First-principles data

Q: What does HSE06 hybrid DFT give for a pair made of an O monovacancy and an O monovacancy in α-alumina (space group R-3c) (charge -1, spin 1/2, about Ci symmetry, nucleus: Al with 5 O at 1.88 to 1.98 Å, 2.86 Å from the atom with the most spin, mean of 2 alike) (remark: the sign means little, as η is near 1)?
A: The quadrupole coupling eQVzz/h of ²⁷Al is -4.03 MHz and the field-gradient asymmetry η is 0.96.

Task: estimate the HSE06 hybrid DFT result for P incorporated on the Al sublattice in wurtzite aluminum nitride (space group P63mc) (charge +1, spin 1/2, about Cs symmetry, nucleus: Al with 4 N at 1.87 to 1.98 Å, 2.86 Å from the atom with the most spin, mean of 2 alike) (remark: this charge is never the stable one).
Answer: quadrupole coupling eQVzz/h of ²⁷Al 4.98 MHz, field-gradient asymmetry η 0.60, net spin on the atom (in its Voronoi cell) 0.049 electrons, net s spin on the atom (in its PAW sphere) -0.001 electrons, net p spin on the atom (in its PAW sphere) 0.003 electrons and net d spin on the atom (in its PAW sphere) 0.006 electrons